r2SCAN predicts that a Ga atom (neighbours O at 1.80, 1.81 and 1.86 Å; H at 1.67 Å; nearest metal Zn at 3.05 Å; 1.67 Å from the defect) at an O vacancy holding two H (charge +2; as one H on metal and a hydroxyl; the missing O was bonded to 2 In, 1 Ga and 1 Zn; nearest metals Ga at 1.9 Å, Zn at 2.1 Å, In at 2.3 Å, In at 2.5 Å and Zn at 3.3 Å) in amorphous InGaZnO4 generated with a cooling rate of 3 K/ps (remark: such values missed their lab check; a learned potential made the glass; the sign means little, as η is near 1) has a ⁷¹Ga C_Q of 14.3 MHz and an electric field gradient asymmetry parameter of 0.94.